First-principles data

Formula & Space group & Method & Remark & net spin moment [μB per atom] \\
\hline
rhombohedral B$_{3}$LiSi & R-3m & r2SCAN & - & 0.0 \\
AlB2-type Si$_{2}$Th & - & r2SCAN & - & 0.0 \\
BaAc2ZnTe5 & I4/mcm & r2SCAN & - & 0.0 \\
orthorhombic Br$_{4}$CsSc & Pnma & HSE06 & - & 0.0 \\
tetragonal AsB$_{2}$P & I-42d & r2SCAN & - & 0.0 \\
rhombohedral NaO$_{6}$ScTi$_{2}$ & R-3 & PBE0 & - & 0.0 \\
BaBi2O4 & C2/m & r2SCAN+rVV10 & - & 0.0 \\
monoclinic Ag$_{2}$In$_{4}$Se$_{7}$ & C2 & r2SCAN & - & 0.0 \\
orthorhombic CdGeS & Pmn2$_{1}$ & r2SCAN+rVV10 & - & 0.0 \\
rhombohedral CsLuO$_{12}$Pr$_{2}$Re$_{2}$ & R-3 & r2SCAN0 & 4f moments left out & 0.0 \\
monoclinic GaLi$_{5}$Ni$_{4}$O$_{12}$Ti$_{2}$ & C2 & r2SCAN & - & 0.2 \\
trigonal Al$_{3}$As$_{2}$LiSi & P3m1 & r2SCAN & - & 0.0 \\
cubic CdCs$_{2}$GeI$_{6}$ & Fm-3m & r2SCAN & - & 0.0 \\
orthorhombic O$_{6}$TiZr$_{2}$ & Pbcn & r2SCAN & - & 0.0 \\
monoclinic As$_{2}$Te$_{3}$ & C2/m & HSE06+D3 & - & 0.0 \\
HfTa3SiB3O16 & P-4m2 & HSE06 & - & 0.0 \\